{"formula": "Ir4Mn", "sg": "R-3m", "xc": "N12", "remark": "not the ground state", "net moment [μB per atom]": 0.18}
{"formula": "ordered Mg0.25Cd0.75Se0.25Te0.75", "sg": "P3m1", "case": "-1.2% isotropic strain within the (0001) plane", "xc": "HSE06", "calculated band gap [eV]": 1.42}
{"formula": "RuCu3Al3", "sg": "R3m", "xc": "HSE06", "volume [Å³ per atom]": 13.7}
{"formula": "Hf2Al2C3", "sg": "C2/m", "xc": "MACE-MPA-0 (machine-learned potential)", "lowest optical phonon at the zone centre (negative if imaginary) [cm⁻¹]": 90.35}
{"formula": "Ni8Zn", "sg": "I4/mmm", "xc": "MACE-MPA-0 (machine-learned potential)", "bulk modulus [GPa]": 190}
{"formula": "C4H9Cl2F3O3PSeSb", "sg": "P2_1/c", "case": "in the C4H9Cl2F3O3PSSb lattice", "xc": "r2SCAN+D3(BJ)", "remark": "without LO-TO splitting", "top optical phonon [cm⁻¹]": 3179}
{"formula": "ZrTaNb", "sg": "P3m1", "case": "-3.6% isotropic strain within the (0001) plane", "xc": "PBEsol+DMFT", "largest lasting moment of a d shell in the paramagnet [μB]": 0.152, "largest instantaneous moment of a d shell [μB]": 1.743, "mass enhancement of the quasiparticles": 1.058}
{"formula": "NiPd2", "sg": "C2/m", "case": "at 16 GPa", "xc": "PBEsol", "density of states within about 0.2 eV of the Fermi level [states/eV per atom]": 1.458, "spin polarisation near the Fermi level [%]": -54.58, "largest spin moment on one atom [μB]": 0.833}
{"formula": "cupric oxide (CuO)", "sg": "R3m", "case": "+1.6% isotropic strain within the (0001) plane", "xc": "r2SCAN", "strain normal to the (0001) plane [%]": -1.876}
{"formula": "BaMnCO3F2", "sg": "P6_3/m", "case": "FM state", "xc": "HSE06", "net moment [μB per atom]": 0.62}
{"formula": "α-quartz silica", "case": "+3.6% shear, axes [11-20] and [0001]", "experiment": "unstrained SiO2 (quartz, P3121): refractive index 1.55 (visible range); unstrained SiO2 (α-quartz, P3121): exciton binding energy 0.6 eV (single crystal, approximate, absorption edge minus first exciton peak)", "xc": "HSE06+BSE", "binding energy of the lowest direct exciton [eV]": 1.230, "reflectance at 589 nm [%]": 5.259, "refractive index at 589 nm": 1.595}
{"formula": "C7H3ClN2O2", "sg": "P-1", "case": "+0.75% isotropic strain within the (001) plane", "xc": "rVV10", "remark": "doubtful", "mean electron mass [electron masses]": 7.20}
{"formula": "Zr2Te", "sg": "Cmcm", "case": "(010) plane strained biaxially by +3%, remaining dimensions unchanged", "xc": "HSEsol+SOC", "calculated band gap [eV]": 0.00}
{"formula": "Cs2GeI4", "sg": "I4/mmm", "xc": "HLE17", "hole mass (harmonic mean over directions) [m_e]": 0.197}
{"formula": "Zr2HfS2Se4", "sg": "P3m1", "case": "+1.5% isotropic strain within the (0001) plane", "xc": "rev-vdW-DF2", "remark": "doubtful: two programs disagree under rev-vdW-DF2", "calculated band gap [eV]": 0.39}
{"formula": "KNbO3", "sg": "Pm-3m", "case": "-0.5% uniaxial strain along [001]", "experiment": "unstrained KNbO3 (Amm2): refractive index 2.2 (single crystal, at 633 nm)", "xc": "PBEsol", "onset of strong absorption (10 per μm) [eV]": 2.413, "reflectance at 589 nm [%]": 24.01, "refractive index at 589 nm": 2.921, "extinction coefficient at 589 nm": 0.024, "refractive index at 193 nm": 1.817}